First-principles data

Within r²SCAN, CaF2 (Fm-3m) is found to have a shear modulus of 44 GPa and a Young's modulus of 114 GPa. As measured, it has a shear modulus of 41.8 GPa (fluorite, isotropic polycrystal average) and a Young's modulus of 110 GPa (295.5 K, Hill average of single-crystal constants).